DFT results

CSiO4 [I41md], Ga substituting for C, 25% Ga
functional: mBJ
net spin magnetic moment per cell: 1 μ_B
highest spin moment of any atom: 0.392 μ_B